Calculated properties

the reaction NH3* + F* → NH2* + HF* on Mo(110) | RPBE//rev-vdW-DF2 | E_a relative to separately adsorbed reactants: 0.96 eV